{"formula": "Cd₃ZnAu₄La₂", "sg": "C222", "xc": "WC", "remark": "doubtful: it includes the strain energy of another functional's geometry", "formation enthalpy [eV/atom]": -0.51}
{"formula": "AlKGeO₄", "sg": "I4̄", "xc": "r2SCAN+D3(BJ)-ATM", "formation enthalpy [eV/atom]": -2.46}